First-principles data

DFT-r2SCAN run on Li2PdP2O7 (space group Imma) finished: rms displacement at 298 K (Li, a) = 0.136 Å, rms displacement at 298 K (Li, b) = 0.113 Å, rms displacement at 298 K (Li, c) = 0.160 Å, rms displacement at 298 K (Pd, a) = 0.106 Å, rms displacement at 298 K (Pd, b) = 0.080 Å, rms displacement at 298 K (Pd, c) = 0.113 Å
DFT-r2SCAN run on Na2Si2S5 (space group Cmcm, no. 63) finished: vibrational free energy (50 K) = 46 meV/atom, vibrational free energy (100 K) = 42 meV/atom, vibrational free energy (200 K) = 25 meV/atom, vibrational free energy (298 K) = -1 meV/atom, vibrational free energy (600 K) = -120 meV/atom, vibrational free energy (1000 K) = -336 meV/atom
DFT-r2SCAN run on yttrium tungsten oxide Y2WO6 (space group P212121, no. 19) finished: highest polar longitudinal frequency = 848 cm-1
DFT-r2SCAN run on YInTeO6 (space group P-31c, no. 163), 300 K finished: frequency below which heat is carried (50%) = 61 cm-1, frequency below which heat is carried (90%) = 157 cm-1
DFT-r2SCAN run on Tb3SiBr3 (space group I4132, no. 214) finished: plasma energy = 1.9 eV, root mean square Fermi speed = 0.35 ×10⁶ m/s, states of both spins at Fermi level = 0.33 per eV per atom, electron phonon coupling lambda = 0.26, transport electron phonon coupling = 0.28, phonon energy below which half of the transport coupling lies = 10 meV
DFT-r2SCAN run on La3PbC (space group Pm-3m) finished: superconducting gap = 0.56 meV, gap spread = 94 %, London penetration depth = 88 nm, coherence length = 95 nm, Sommerfeld coefficient with phonon enhancement = 10 mJ/(K² mol of formula units), states of both spins at Fermi level = 0.49 per eV per atom
HSE06+SOC run on thallium lutetium sulfide TlLuS2 (space group R-3m, no. 166), free holes finished: Seebeck coefficient at 300 K (doping 1e+18 per cm³) = 376 μV/K, Seebeck coefficient at 300 K (doping 1e+19 per cm³) = 190 μV/K, Seebeck coefficient at 300 K (doping 1e+20 per cm³) = 56 μV/K
DFT-r2SCAN run on lanthanum rhenium oxide La2ReO5 (space group I4/m, no. 87) finished: energy of formation = -3.07 eV per atom